Simulation summary

[GGA-PBEsol] Co4PdNi(110) (Amm2), 6.4 Å thick: calculated band gap E_g = 0.00 eV
[mTASK] SiTe, sheet: ionization potential (IP) = 4.58 eV
[HSE06] Ir6CoGa5 (Immm), neutral iridium-site vacancy (VIr) (8-fold site), simulation box of 24 atoms: DOS near E_F (about ±0.4 eV) = 0.185 states/eV per atom, spin polarization near the Fermi level = -10.62 %, total spin moment m_s of the cell = 5.204 μ_B, largest atomic spin magnetic moment = 2.367 μ_B
[LDA] Mg3Ir2PdIn3, film, in (10-10) orientation,, film thickness ~13 Å, plane indexed on the ordered lattice, Ga replacing the outermost In atoms: electron work function = 3.95 eV
[WC] Mg3Y2Cu (R-3m): DOS near E_F (about ±0.4 eV) = 0.958 states/eV per atom
[HSE06] CsMg3CdAs3 (Pmm2), neutral arsenic antisite on the magnesium site (AsMg) (site 1 of 3), 32-site supercell, all Δμ = 0 relative to the elemental phases (remark: doubtful: it includes the strain energy of another functional's geometry): formation energy = 2.57 eV
[HSE03] B4P2AsSb (Cm), (010) surface, 6.7 Å film: electron affinity χ = 4.68 eV
[GAM] MnNi3(100) (I4/mmm), 8.8 Å thick: electron work function = 4.33 eV
[GGA-PBEsol] Ni2Cu(001) (I4_1/amd), 5.2 Å thick: surface energy = 2.30 J m-2
[HSE06] Mg3RhPt2In3 (P-62m), (10-10) surface, 13.3 Å film: DOS near E_F (about ±0.2 eV) = 0.385 states/eV per atom
[LAK] CrClBr2 (C2/m): magnetization M = 0.75 μB/atom
[r²SCAN+D3(BJ)] ZnP2 (zinc diphosphide) (Pna2_1), (100) facet, 13.8 Å thick: electron affinity χ = 3.51 eV